* Si dangling bond (backed by two Si and one O) with added O near the interface of HfO2 on Si(001), 0.6 Å deep in Si, interface 2, bottom Si(001)/HfO₂ interface: r²SCAN (remark: one site in one model; the site was built around H, so may be tight; a lower structure may be missing; the passivant also bonds to other atoms; not checked against measurements) Eb(O) at constant q = -1 (vs. free O atom, Eb > 0 means bound) 7.72 eV, Eb vs. free O atom (EF = EV of Si, positive if bound) 6.97 eV, O binding energy with respect to the isolated atom, Fermi energy at the centre of the Si band gap (positive if binding is favourable) 7.35 eV, binding energy Eb with respect to a free O atom (EF at the Si CBM, Eb > 0 if bound) 7.72 eV
* an N vacancy with added O near the interface of Si3N4 on Si(001), 2.1 Å into the amorphous Si3N4 from interface 1: HISS (remark: one site in one model; includes a wider rearrangement of the stack; the defect moves or rebonds away from this site; not checked against measurements) Eb(O) at constant q = -1 (vs. free O atom, Eb > 0 means bound) 9.87 eV, binding energy Eb with respect to a free O atom (EF at the Si CBM, Eb > 0 if bound) 9.58 eV
* an N vacancy with added O near the interface of Si3N4 on the polar faces of GaN, 1.5 Å into the amorphous Si3N4 from interface 1, the Ga face, (0001), of GaN against Si3N4: HISS (remark: one site in one model; the defect moves or rebonds away from this site; not checked against measurements) Eb(O) at constant q = +1 (vs. free O atom, Eb > 0 means bound) 7.94 eV, Eb(O) at constant q = 0 (vs. free O atom, Eb > 0 means bound) 7.42 eV, Eb(O) at constant q = -1 (vs. free O atom, Eb > 0 means bound) 7.15 eV, binding energy of O in the p-type limit (EF at the GaN VBM, free-atom reference, positive if bound) 7.94 eV, O removal energy referenced to the free atom at EF = (Ec + Ev)/2 of GaN (positive if bound) 7.94 eV, binding energy relative to an isolated O atom with the Fermi level at the conduction band minimum of GaN (positive = bound) 7.15 eV
* SiO₂/Si₀.₇₅Ge₀.₂₅(001) strained to Si, Si dangling bond (backed by two Si and one Ge, a centre of the Pb family) with added O near the interface, 0.9 Å deep in Si₀.₇₅Ge₀.₂₅, measured from interface 1: HSE (remark: one site in one model; the site was built around H, so may be tight; a lower structure may be missing; the passivant also bonds to other atoms; includes a wider rearrangement of the stack; not checked against measurements) Eb(O) at constant q = +1 (vs. free O atom, Eb > 0 means bound) 7.75 eV, binding energy of O in the p-type limit (EF at the Si₀.₇₅Ge₀.₂₅ VBM, free-atom reference, positive if bound) 7.54 eV
* a Ge dangling bond (backed by two Ge and one O) with added O near the interface of GeO2 on Ge(001), 0.8 Å into the Ge from interface 1: HISS (remark: one site in one model; the site was built around H, so may be tight; a lower structure may be missing; the passivant also bonds to other atoms; its depth differs with its charge; not checked against measurements) Eb(O) at constant q = -1 (vs. free O atom, Eb > 0 means bound) 4.99 eV, O binding energy with respect to the isolated atom, Fermi energy at the centre of the Ge band gap (positive if binding is favourable) 4.94 eV, binding energy Eb with respect to a free O atom (EF at the Ge CBM, Eb > 0 if bound) 4.99 eV